DFT results

| Formula | Space group | System | Theory | Remark | Result |
|---|---|---|---|---|---|
| LiO | P4<sub>2</sub>/mnm | neutral V<sub>Li</sub> center, 32-atom supercell, Li-rich conditions | r2SCAN+D3(BJ) | - | defect formation enthalpy ΔH<sub>f</sub> 4.2 eV |
| WPd3 | I4/mmm | (100) surface, 7.7 Å film | WC | doubtful: it includes the strain energy of another functional's geometry | surface energy σ 2.5 J/m2 |